Calculated properties

compound; symmetry; case; functional; result
monoclinic Cu4BaP2; C2/m; -; DFT (r2SCAN); volume per atom 17 Å³/atom
Ru5Rh; C2/m; (100) surface, 12.3 Å film; r2SCAN+rVV10; surface formation energy 3.7 J/m^2